At the r2SCAN+rVV10 shifted to the HSE06 gap level, Bi<sub>2</sub>CdCaK<sub>2</sub> (space group Ibam) shows a refractive index n<sub>a</sub> at 589 nm of 4.08, a b-axis refractive index at 589 nm of 3.72 and an index of refraction along c at a wavelength of 589 nm of 4.19.

At the DFT-r2SCAN level, SnInPt<sub>2</sub>Ba (space group P2<sub>1</sub>/m) shows a DOS at the Fermi level (SOC included) of 0.56 per eV per atom.

According to r2SCAN+U shifted to the HSE06 gap, CrMn<sub>3</sub>O<sub>8</sub> (space group P6<sub>3</sub>mc) has a refractive index perpendicular to the c axis at 589 nm of 3.54 and an index of refraction along c at a wavelength of 589 nm of 3.11.

According to r2SCAN+U, Ag5Cr2Cl12 (space group C2/m) has a ΔE<sub>f</sub> of -0.92 eV atom⁻¹.